| compound | symmetry | case | functional | remark | result |
|---|---|---|---|---|---|
| Mo | Im-3m | interstitial O paired with W substituting for Mo, periodic simulation cell of 108 sites | PBEsol on rescaled r2SCAN geometries | not checked against measurements | binding energy of the lowest-energy configuration found (positive = attractive) 0.005 eV |
| Ru | P6₃/mmc | interstitial-interstitial H–O complex, separated by 3.21 Å, 1 host atom adjacent to both, 6 Ru around H, 4 Ru around O, 96-site supercell | PBEsol on rescaled r2SCAN geometries | not checked against measurements | binding energy (positive for attraction) -0.063 eV |